PBEsol + Landauer transport predicts that the sigma-9 symmetric tilt boundary in face-centred cubic gold ((221) plane, [1-10] rotation axis) (remark: the same calculation in r2SCAN missed its lab check) has a specific resistance of 0.357 fΩ m², an average electron reflection coefficient of 23.7 % and a G/A (Landauer) of 0.6644 ×10¹⁵ S/m².
LAK on r2SCAN geometries predicts that an O atom (bonded to 3 In and 1 Ga; 3.40 Å from the defect) at an O vacancy holding one H (charge +1; as H on metal; the missing O was bonded to 2 In and 2 Zn; nearest metals Zn at 2.0 Å, In at 2.1 Å, In at 2.4 Å, Zn at 2.6 Å and Zn at 3.1 Å) in amorphous In-Ga-Zn oxide (In:Ga:Zn = 3:1:1) (remark: such values missed their lab check; a learned potential made the glass) has a ¹⁷O NMR quadrupolar coupling parameter C_Q of -1.57 MHz.
LAK on r2SCAN geometries gives a Zn atom (neighbours O at 1.91, 1.94 and 1.97 Å; H at 1.67 Å; nearest metal Zn at 2.82 Å; 1.67 Å from the defect) at an O vacancy holding two H (charge +2; as one H on metal and a hydroxyl; the missing O was bonded to 1 In and 3 Zn; nearest metals Zn at 1.9 Å, Zn at 2.0 Å, Zn at 2.4 Å, In at 2.6 Å and Ga at 3.1 Å) in amorphous In-Ga-Zn oxide (In:Ga:Zn = 1:1:4) (remark: such values missed their lab check; a learned potential made the glass) a ⁶⁷Zn quadrupole coupling constant (C_Q) of 6.7 MHz and an electric field gradient asymmetry parameter of 0.43.
rev-vdW-DF2//r2SCAN+rVV10 gives the etch step (*O)2SiF2 + CF2(g) → (*O)SiF2-CF2-*O (CF2 inserting into the Si-O back bond; once the site has reacted with 1 HF) on a-SiO2 (4.1 OH/nm²) (site with one Si having initial d(Si–F) = 1.57, 1.58 Å and d(Si–O) = 1.59, 1.61 Å, breaking the 1.61 Å bond, cell area 1.45 nm²) (remark: not checked against measurements; one patch of a glass that a learned potential made; one site of one small amorphous model; the surface is metastable, as it has a lower form) an initial-state adsorption energy Ead (negative for binding) of -0.34 eV, a reaction energy ΔEr (product relative to isolated reactants) of -0.96 eV and a reaction energy E_rxn of product formation at the best site located, referenced to infinitely separated reactants of -1.02 eV.